Simulation summary

When ZnPt₆La₂ (space group P3̄m1, No. 164) is calculated with BEEF-vdW (remark: doubtful: it includes the strain energy of another functional's geometry), the ΔHf is -0.9 eV per atom.
We ran LDA on a Zn dopant on a Ga site (site 1 of 7) in ordered Ga₀.₈₇₅Al₀.₁₂₅P (space group R3m, No. 160) (1/21 substitution) (remark: doubtful: a label or description may not fit the structure that was computed) and found that its calculated largest gap near EF is 1.166 eV.